Q: What does WC give for TiPdTe₄ (space group P-3m1, trigonal) (keeping the PtPdTe₄ lattice)?
A: The total magnetic moment per atom is 0.1 μB/atom.

Task: estimate the r2SCAN meta-GGA result for SrIrZnCd (space group Cm, monoclinic).
Answer: mean Cd–neighbor distance (6 nearest neighbors) 2.695 Å

Q: What does HSE06 hybrid DFT give for MgSc₂GeN₄ (space group I-42m, tetragonal) (keeping the MgSc₂SiN₄ lattice)?
A: The calculated bandgap energy is 4.1 eV.

Q: What does PET-OMat-S+D3(BJ) (machine-learned potential) give for NaCaAs (space group F-43m, cubic)?
A: The formation enthalpy is -0.9 eV/atom.

Task: estimate the SevenNet-0+D3(BJ) (machine-learned potential) result for ZnSiSb2 (space group I-42d).
Answer: softest optical mode frequency at q = 0 (negative if unstable) 37.42 cm-1

Q: What does DFT (PBEsol) give for FeNi₂MgN (space group P4/mmm, tetragonal)?
A: The softest optical mode frequency at q = 0 (negative if unstable) is 149.6 cm-1.

Task: estimate the N12 result for ScAu₄Zn₃ (space group P4/mmm, tetragonal) (keeping the TiAu₄Zn₃ lattice).
Answer: calculated bandgap energy 0.0 eV

Task: estimate the r2SCAN+D3(BJ)-ATM result for HfZr₂SiO₈ (space group P-42m, tetragonal).
Answer: effective mass of electrons 2.30 m0